crystal, space group, system, theory, remark, thin-film resistivity at 295 K and 5 nm thickness [μΩ-cm], thin-film resistivity at 295 K and 10 nm thickness [μΩ-cm], thin-film resistivity at 295 K and 20 nm thickness [μΩ-cm]
Nb₃B₄, No. 71, "J ∥ [100] on (010), single crystal, Fuchs-Sondheimer-type diffuse surfaces with p = 0", r²SCAN + a Boltzmann size-effect model, not checked against measurements; its bulk resistivity comes from a calculation that missed its lab check, 17.9, 12.9, 10.3
α-molybdenum monoboride, -, "J ∥ [1-10] on (111), single crystal, Fuchs-Sondheimer-type diffuse surfaces with p = 0", r²SCAN + a Boltzmann size-effect model, not checked against measurements; its bulk resistivity comes from a calculation that missed its lab check, 18.9, 15.5, 13.6